First-principles data

rev-vdW-DF2//r2SCAN+rVV10 gives the reaction HfI4 → HfI4* (between the inhibitors) at a full inhibitor layer of pyridine (bound by pyridine → C5H4N* + ½ H2; 4.7 per nm²), less one molecule per cell, on bare W(110) (1.48 nm² cell) (remark: not checked against measurements; the inhibitors move aside, over an unknown barrier; the top may be a constrained point on the way into the layer) a transition-state energy (relative to the separated reactants) of -0.76 eV and an activation barrier (from the adsorbed state) of 0.16 eV.
optB88-vdW//r2SCAN+rVV10 predicts that the reaction [C4H7O2]* + Ru(tmm)(CO)3 → [C4H7O2]Ru(tmm)(CO)2* + CO (Ru(tmm)(CO)3 = tricarbonyl(trimethylenemethane)ruthenium) at a full inhibitor layer of butanoic acid (bound by nPrCOOH + NH2* → C4H7O2* + NH3; 4.3 per nm²), less one molecule per cell, on a-Si<sub>3</sub>N<sub>4</sub> with an areal density of 4.3 per nm² for NH<sub>2</sub> and 4.3 per nm² for NH (A = 1.16 nm² per cell) (remark: not checked against measurements; an unconfirmed saddle; its edge-sharing tetrahedra may be unusually reactive; one patch of a glass that a learned potential made; the slab has a lower form) has a transition-state energy (relative to the separated reactants) of 1.29 eV and an activation barrier (from the adsorbed state) of 2.07 eV.
r2SCAN+rVV10 predicts that the reaction Si-O + CH3OH → Si-OCH3 + H-O of one molecule with one Si-O bond in non-crystalline SiO<sub>2</sub> (at a typical Si–O–Si linkage of 126°, breaking bond 1.63 Å, target Si bonded to 4 O, leaving O to 2 Si) (remark: barely checked against measurements; a learned potential made the glass; probably about 0.2 eV too low, to judge by coupled cluster on molecules; the highest of 2 saddles) has a transition-state energy (relative to the free gas and the empty glass) of 1.28 eV and an activation barrier (from the molecule's lowest state beside the bond) of 1.20 eV.
optB88-vdW//r2SCAN+rVV10 gives the reaction [C2H2N3]H* + Ru(EtCp)2 → [C2H2N3]Ru(EtCp)* + EtCpH (Ru(EtCp)2 = bis(ethylcyclopentadienyl)ruthenium) at a full inhibitor layer of 1,2,4-triazole (bound by triazole → C2H3N3*; 3.8 per nm²) on bare Ru(0001) (1.57 nm² cell) (remark: not checked against measurements) a transition-state energy (relative to the separated reactants) of 1.46 eV, an activation barrier (from the adsorbed state) of 2.42 eV, a reaction energy (from the separated reactants to the adsorbed products) of 1.21 eV and a reaction energy (from the separated reactants to the separated products) of 2.64 eV.
r2SCAN+rVV10 predicts that the reaction O-H* + Hf(NMe2)4 → O-Hf(NMe2)3* + HNMe2 (Hf(NMe2)4 = tetrakis(dimethylamido)hafnium) at a full inhibitor layer of (dimethylamino)trimethylsilane (bound by SiMe3(NMe2) + H* → SiC3H9* + C2H7N; 2.7 per nm²) on a-Al<sub>2</sub>O<sub>3</sub> (7.2 OH/nm²) (A = 1.11 nm² per cell) (remark: not checked against measurements; one patch of a glass that a learned potential made; the slab has a lower form) has a transition-state energy (relative to the separated reactants) of 1.15 eV, an activation barrier (from the adsorbed state) of 1.95 eV, a reaction energy (from the separated reactants to the adsorbed products) of 0.66 eV and a reaction energy (from the separated reactants to the separated products) of 0.79 eV.
optB88-vdW//r2SCAN+rVV10 gives the reaction Mo(PhEt)2 → Mo(PhEt)* + PhEt* (Mo(PhEt)2 = bis(ethylbenzene)molybdenum) at a full inhibitor layer of acetic acid (bound by AcOH → C2H3O2* + ½ H2; 5.6 per nm²), less one molecule per cell, on bare TiN(100) (1.78 nm² cell) (remark: not checked against measurements; a spectator ligand has slipped on or left its metal; from a constrained structure, not a true saddle) a transition-state energy (relative to the separated reactants) of 1.55 eV, an activation barrier (from the adsorbed state) of 2.84 eV and a shift of the transition-state energy by the inhibitor (inhibited less uninhibited surface, each at its best site) of 1.71 eV.
r2SCAN+rVV10 gives the reaction Hf(NMe2)4 → HfC8H24N4(H)* (in which the surface's O-H bond parts, with what it took from the surface in brackets; Hf(NMe2)4 = tetrakis(dimethylamido)hafnium) at a full inhibitor layer of hexanethiol (bound by HexSH + OH* → C6H13S* + H2O; 4.2 per nm²), less one molecule per cell, on a-HfO<sub>2</sub> (6.7 OH/nm²) (A = 1.19 nm² per cell) (remark: not checked against measurements; from a constrained structure, not a true saddle; one patch of a glass that a learned potential made; the reference layer relaxed to a lower form; the top may be a constrained point on the way into the layer) a transition-state energy (relative to the separated reactants) of -0.39 eV and a shift of the transition-state energy by the inhibitor (inhibited less uninhibited surface, each at its best site) of 2.06 eV.
r2SCAN+rVV10 gives the reaction MoO2Cl2 → MoO2Cl* + Cl* at a full inhibitor layer of pivalic acid (bound by tBuCOOH → C5H9O* + O* + ½ H2; 2.6 per nm²) on clean Mo(110) surface (A = 1.54 nm² per cell) (remark: not checked against measurements; the top may be a constrained point on the way into the layer) a transition-state energy (relative to the separated reactants) of -0.14 eV.